DFT results

[r2SCAN meta-GGA] amorphous InGaZnO4, O atom (bonded to 2 In and 1 Ga; to 2 In, 1 Ga and 1 Zn without the defect; 2.38 Å from the defect) at an O vacancy holding one H (charge +1; as H on metal; the missing O was bonded to 3 In and 1 Zn; nearest metals Zn at 1.8 Å, In at 2.1 Å, In at 2.4 Å, In at 2.5 Å and Ga at 3.6 Å) (remark: not checked against measurements; a learned potential made the glass; without the cell's charged background, about 0.2 eV higher per unit of positive charge; with the core hole its sign may differ): initial-state O 1s binding-energy shift (relative to its element's mean in the defect-free film) = 0.64 eV, initial-state O 1s binding-energy shift (relative to the same atom without the defect) = 0.35 eV